First-principles data

## face-centered cubic Pt
DFT-PBE results
DOS within ~0.2 eV of EF: 1.893 states/eV per atom
mean Fermi velocity ⟨vF⟩: 4.004 10⁵ m/s
G_Hill: 54.63 GPa
E_VRH: 152.6 GPa
second-order elastic constant C11: 302.5 GPa
second-order elastic constant C12: 218.0 GPa
observed: shear modulus 61 GPa (fcc), Young's modulus 170 GPa (fcc, 293 K), C11 347 GPa (fcc), C12 251 GPa (fcc)

## Hf2N3Nb (P-3m1)
optB88-vdW results
DOS within ~0.2 eV of EF: 0.338 states/eV per atom

## CN4Ti5 (I4/m), biaxial ε∥ = +1.6%, (001) plane
SCAN results
DOS within ~0.2 eV of EF: 0.388 states/eV per atom

## As2B3InN2 (P3m1)
DFT-PBEsol results
DOS within ~0.2 eV of EF: 0.065 states/eV per atom

## PbSnPF (Amm2)
SCAN results
DOS within ~0.2 eV of EF: 0.190 states/eV per atom
mean Fermi velocity ⟨vF⟩: 4.877 10⁵ m/s

## 1T-TiSe2 (P-3m1), -0.8% biaxial strain in the (0001) plane
r2SCAN+rVV10 results
DOS within ~0.2 eV of EF: 0.205 states/eV per atom
mean Fermi velocity ⟨vF⟩: 3.680 10⁵ m/s
E(ε) − E(0): 1.528 meV atom⁻¹
⟨σ∥⟩ (tension positive): -1.216 GPa

## NbO6Sr2Ti (P4/mmm)
RPBE results
DOS within ~0.2 eV of EF: 0.225 states/eV per atom

## KCeIrO4 (I4mm)
DFT-PBEsol results
remark: doubtful
DOS within ~0.2 eV of EF: 0.557 states/eV per atom
spin polarization near EF: 65.48 %
maximum local spin moment: 0.236 Bohr magnetons

## Ag6SbSi (Pmm2)
DFT-PBEsol results
DOS within ~0.2 eV of EF: 0.246 states/eV per atom

## Ca2Ni3O5 (Immm)
DFT-PBE results
remark: doubtful
DOS within ~0.2 eV of EF: 0.390 states/eV per atom

## hexagonal Sb2Te (P-3m1), biaxial ε∥ = -0.5%, (0001) plane
r2SCAN+rVV10 results
remark: doubtful
DOS within ~0.2 eV of EF: 0.096 states/eV per atom

## NbS2, atomically thin sheet, at the lattice parameters of HfS2
PW91 results
DOS within ~0.2 eV of EF: 0.929 states/eV per atom

## CsCl-type MgSc, uniaxial ε_[110] = +2%, ε⊥ = 0
r2SCAN+rVV10 results
DOS within ~0.2 eV of EF: 1.076 states/eV per atom
mean Fermi velocity ⟨vF⟩: 3.584 10⁵ m/s
E(ε) − E(0): 3.271 meV atom⁻¹
uniaxial stress σ (positive in tension): 2.252 GPa

## L11 CuNi
DFT (LDA) results
DOS within ~0.2 eV of EF: 0.802 states/eV per atom
mean Fermi velocity ⟨vF⟩: 3.643 10⁵ m/s

## NbRu2Al (Fm-3m), at 4.5 GPa
DFT-PBE results
DOS within ~0.2 eV of EF: 0.080 states/eV per atom

## Ti (Im-3m)
DFT-PBE results
DOS within ~0.2 eV of EF: 2.315 states/eV per atom
mean Fermi velocity ⟨vF⟩: 2.930 10⁵ m/s
energy with respect to the hexagonal close-packed structure: 111.9 meV atom⁻¹